DFT results

TaNi₇ in Fm3̄m, no. 225 / mBEEF / density of states within about 0.4 eV of the Fermi level 0.781 states/eV per atom / spin polarisation near the Fermi level -64.36 % / largest spin moment on one atom 1.014 μB
Ti4C2GeSn in P-6m2, Zn substituting for Sn, 1 in 4 / r2SCAN+SOC / density of states within about 0.4 eV of the Fermi level 0.388 states/eV per atom
TiRu₃Al₂ in P4/mmm, no. 123, neutral Ti-on-Al antisite, calculated in a cell of 24 atoms / rMS-RPBEl / density of states within about 0.4 eV of the Fermi level 0.569 states/eV per atom
RuCoCu₂Al₆ in P3m1, no. 156, neutral Cu vacancy (next to 8 Al and 3 Co), calculated in a cell of 30 atoms / DFT (r2SCAN) / density of states within about 0.4 eV of the Fermi level 0.362 states/eV per atom
Pt₉Sn₂Bi in P4/mmm, no. 123, neutral Pt vacancy (site 1 of 4), calculated in a cell of 24 atoms / DFT (r2SCAN) / density of states within about 0.4 eV of the Fermi level 0.454 states/eV per atom
In₄NAs₂Sb in R3m, no. 160, neutral In vacancy (next to 1 As and 3 Sb), calculated in a cell of 32 atoms / DFT-PBEsol / density of states within about 0.4 eV of the Fermi level 0.268 states/eV per atom
Ca4RhAu3 in R-3m, neutral Au vacancy (8-fold site), 32-atom cell / DFT (r2SCAN) / density of states within about 0.4 eV of the Fermi level 0.459 states/eV per atom
TaNbC₂ in P4/nmm, no. 129 / DFT (r2SCAN) / density of states within about 0.4 eV of the Fermi level 0.324 states/eV per atom
BaRh3Ge2 in P6/mmm, As substituting for Ge, 1 in 12 / optPBE-vdW / density of states within about 0.4 eV of the Fermi level 0.352 states/eV per atom
YAuSi in P6̄m2, no. 187, neutral Si-on-Au antisite, calculated in a cell of 36 atoms / hybrid DFT (HSE06) / density of states within about 0.4 eV of the Fermi level 0.388 states/eV per atom
Nb₃Fe₇CoAl in P3m1, no. 156, neutral Al-on-Fe antisite (next to 6 Fe), calculated in a cell of 36 atoms / DFT-PBEsol (remark: not the ground state) / density of states within about 0.4 eV of the Fermi level 1.125 states/eV per atom / spin polarisation near the Fermi level 0.52 % / net spin moment of the cell 20.21 μB / largest spin moment on one atom 1.373 μB
HfTi₃C₂ in P3̄m1, no. 164, neutral C vacancy (next to 6 Ti), calculated in a cell of 36 atoms / DFT-PBEsol / density of states within about 0.4 eV of the Fermi level 0.864 states/eV per atom
VPd3 in Pm-3m, Mo substituting for V, 1 in 8 / mBEEF / density of states within about 0.4 eV of the Fermi level 0.827 states/eV per atom / spin polarisation near the Fermi level 58.98 % / net spin moment of the cell 11.53 μB / largest spin moment on one atom 1.906 μB
Co₃PtAl₄ in P4/mmm, no. 123 / BEEF-vdW / density of states within about 0.4 eV of the Fermi level 0.486 states/eV per atom
Mg3Y3AgCuZn in P3 / r2SCAN+SOC / density of states within about 0.4 eV of the Fermi level 0.783 states/eV per atom
HfIn₂ in P4/mmm, no. 123 / DFT (r2SCAN) / density of states within about 0.4 eV of the Fermi level 0.655 states/eV per atom
Zr₂MoCu in Fm3̄m, no. 225 / hybrid DFT (HSE06) / density of states within about 0.4 eV of the Fermi level 0.575 states/eV per atom
NbW₃ in Immm, no. 71 / hybrid DFT (HSE06) / density of states within about 0.4 eV of the Fermi level 0.322 states/eV per atom
Zr₆GeSb₂ in P31m, no. 157, neutral Zr-on-Sb antisite, calculated in a cell of 27 atoms / DFT (r2SCAN) / density of states within about 0.4 eV of the Fermi level 0.659 states/eV per atom
Ba₄SbS₂ in P2₁/m, no. 11, neutral interstitial Ba, calculated in a cell of 28 atoms / DFT (LDA) / density of states within about 0.4 eV of the Fermi level 0.539 states/eV per atom
CoPdP in P4/nmm, no. 129 / OFR2 / density of states within about 0.4 eV of the Fermi level 0.305 states/eV per atom
Ca₂CuN₂ in I4/mmm, no. 139, neutral interstitial Cu, calculated in a cell of 25 atoms / r2SCAN-L / density of states within about 0.4 eV of the Fermi level 0.566 states/eV per atom
Li₃SrTa₄O₁₂ in Im3̄, no. 204 / WC / density of states within about 0.4 eV of the Fermi level 0.137 states/eV per atom
Ca₂RhPt₃Si₄ in P4̄m2, no. 115, neutral Si vacancy (site 1 of 3), calculated in a cell of 40 atoms / DFT (r2SCAN) / density of states within about 0.4 eV of the Fermi level 0.409 states/eV per atom